DFT results

With r2SCAN+rVV10, we obtain for rhombohedral K4Ac3US8 in R-3m a U 5f orbital occupancy per atom of 3.1, a centroid of the occupied U 5f PDOS (E_VBM = 0) of -0.33 eV, a S 3p orbital occupancy per atom of 4.8 and a centroid of the occupied S 3p PDOS (E_VBM = 0) of -3.41 eV. With r²SCAN, we obtain for tetragonal La2Ir4CuGe3 in P-4m2 a formation enthalpy of -0.8 eV/atom. With r²SCAN, we obtain for cubic ZrTaNb2 in Fm-3m an avg. Bader vol. (Zr) of 15.7 Å3, an avg. Bader vol. (Ta) of 21.3 Å3 and an avg. Bader vol. (Nb) of 19.6 Å3. Calculations on C6H7O3F in P1 with r2SCAN+rVV10 yield a hull distance of 404 meV/atom, a cohesive energy Ec of 4.61 eV/atom and a theoretical density of 1.80 g/cm³. Calculations on tetragonal Cu12ZnAl3 in P4/mmm with r²SCAN yield a 450 nm reflectance of 49 %, a 550 nm reflectance of 48 %, a 633 nm reflectance of 89 % and a 650 nm reflectance of 91 %. With r²SCAN, we obtain for tetragonal RhPd2In4 in I4/mmm an avg. Bader vol. (Rh) of 19.7 Å3, an avg. Bader vol. (Pd) of 19.4 Å3 and an avg. Bader vol. (In) of 18.8 Å3. Calculations on triclinic NiCrV4O12 in P1 with r2SCAN+U yield an average partial charge on nickel by Bader partitioning of 1.42 e, an average partial charge on chromium by Bader partitioning of 1.95 e, an average partial charge on vanadium by Bader partitioning of 2.28 e and an average partial charge on oxygen by Bader partitioning of -1.04 e. With HSE06, we obtain for monoclinic RbAg2PSeS3 in Cm a theoretical minimum direct band gap of 2.66 eV and a theoretical E_gap with SO coupling of 2.04 eV. Calculations on tetragonal La3Ga4Ge in I4/mcm with r²SCAN yield a 450 nm reflectance of 52 %, a 550 nm reflectance of 48 %, a 633 nm reflectance of 49 % and a 650 nm reflectance of 48 %. Calculations on tetragonal HfNbO4 in I4_1md with r²SCAN yield a magnitude of the Nb spin magnetic moment with spin-orbit coupling of 0.45 Bohr magnetons. With r²SCAN, we obtain for tetragonal Sc5TiAu4 in P4/mmm a PDOS(EF) of scandium 3d orbitals per eV per atom of Sc of 0.75, a PDOS(EF) of titanium 3d orbitals per eV per atom of Ti of 0.71 and a PDOS(EF) of gold 5d orbitals per eV per atom of Au of 0.10. Calculations on rhombohedral MnTi2S4 in R3m with HSE06 yield a theoretical E_gap of 0.9 eV.